DFT results

- zinc-blende ZnS [F4̄3m], sulfur vacancy neighboring zinc-site silver, charge +1, atom: S with 3 Zn at 2.28 to 2.31 Å and 1 Ag at 2.42 Å, 2.4 Å from the defect: PBEsol ΔSCF on r²SCAN geometries (remark: such values missed their lab check, which had only other elements) ΔBE(S 2p) vs. defect-free bulk -0.02 eV